L-Mg2NF(001) surface, 7.5 Å thick layer by HSE12s → EA 1.71 eV
PbCl2, (001)-oriented film, with a thickness of about 9 Å by rev-vdW-DF2 → EA 3.59 eV
Al4PAs2Sb(100) surface (I-42m, no. 121), 14.4 Å thick layer by r²SCAN+rVV10 → EA 4.68 eV
CaAuSb (P63mc), (10-10) surface, 16.1 Å film by DFT (r2SCAN) → EA 3.85 eV
Ga5N2As2Sb(11-20) surface (R3m, no. 160), 7.4 Å thick layer by hybrid DFT (HSE06) → EA 3.47 eV
CsRhSe2(11-20) surface (P-3m1, no. 164), 11.6 Å thick layer by DFT-PBEsol → EA 2.70 eV
CuBiSF2(110) surface (Cmcm, no. 63), 3.7 Å thick layer by HISS+SOC → EA 3.27 eV
Sr2PtH6(110) surface (Cmce, no. 64), 10.3 Å thick layer by LAK → EA 1.69 eV
Pb2PdCl6(001) surface (P21/c, no. 14), 4.0 Å thick layer by HISS+SOC → EA 4.34 eV
SrGa2Si2(11-20) surface (P-3m1, no. 164), 8.4 Å thick layer by sX-LDA (remark: doubtful: this k-mesh is coarse for a metal) → EA 3.36 eV
Ga3NPAs (Imm2), (100) surface, 5.5 Å film by MGGAC → EA 4.65 eV
HfZr3Se8 (R-3m, no. 166), 2D sheet, 2 ML by GAM → EA 4.98 eV
MgZn2O3(11-20) surface (P-3m1, no. 164), 9.0 Å thick layer by DFT-PBEsol → EA 4.24 eV
ZnTiO3(010) surface (Cmc21, no. 36), 13.7 Å thick layer by HISS → EA 2.98 eV
anti-K2NiF4-type K4OBr2(100) surface, 10.2 Å thick layer by hybrid DFT (HSE06) → EA 1.31 eV
V2TiO5(001) surface (Cmcm, no. 63), 14.6 Å thick layer by HSE12 → EA 2.66 eV